When Si$_2$GeSn (space group Cm, No. 8) (-0.5% strain applied along the [010] axis) is calculated with GFN1-xTB (tight binding) (remark: without LO-TO splitting), the highest-frequency Γ mode without LO–TO splitting is 470 cm^-1.
When tetragonal Zn2AsBr (space group P-4m2) is calculated with GGA-PBEsol (remark: doubtful), the directional harmonic mean hole mass ⟨1/m$_h$*⟩⁻¹ is 0.396 m_0.
We ran RPA@r2SCAN on BaCaS$_2$ (space group R$\bar{3}$m, No. 166) and found that its formation enthalpy is -2.47 eV per atom.
When Si$_5$C (space group Imm2, No. 44) (under an applied pressure of 6 GPa) is calculated with Tersoff (force field) (remark: doubtful: it relaxed to a cell whose proportions differ from the given one's by over 8%), the V/N is 15.2 Å^3/atom.